| crystal | space group | system | theory | strain energy per atom [meV/atom] | direction-averaged in-plane stress σip (positive for tension) [GPa] |
|---|---|---|---|---|---|
| hcp Ru | P63/mmc | +3% biaxial strain in the (10-10) plane | GFN1-xTB (tight binding) | 35.41 | 11.81 |
| H3AlO3 | P2_12_12_1, orthorhombic | +2% biaxial strain in the (001) plane | DFT (PBE) | 3.214 | 4.213 |